compound & symmetry & case & functional & result & measured \\
\hline
SiTeO4 & Cmmm & - & DFT-PBEsol & density 5.546 g/cm3; mean nearest-neighbour (NN) spacing 1.863 Å; a-axis length 6.662 Å; b lattice parameter 6.691 Å; c 2.951 Å; ⟨d_NN⟩ (Si site, 6-fold coordination) 1.832 Å & - \\
gamma-Si3N4 & Fd-3m, #227 & -1.5% biaxial strain parallel to (001) & r2SCAN+D3(BJ) & conduction-band effective mass 0.38 m0 & Si3N4 (amorphous): electron mass 0.5 m_e (film, approximate value) \\
Mg2GeSiO6 & R3, #146 & - & SCAN & calculated lowest direct band-gap energy E_dir 5.515 eV & - \\
Pb3SnS2Te2 & P4/mmm, #123 & - & PET-OMat-S (machine-learned potential) & frequency of the lowest Γ-point optical mode (negative values denote imaginary frequencies) -123.3 cm-1 & - \\